DFT results

crystal & symmetry & functional & V/N [Å^3/atom] \\
\hline
In2Ga3P5 & R3m & DFT-PBEsol & 22 \\